When Cs2CaO2 in P-3m1, No. 164 is calculated with MS2 (remark: doubtful: it includes the strain energy of another functional's geometry), the E_form is -1.66 eV atom⁻¹.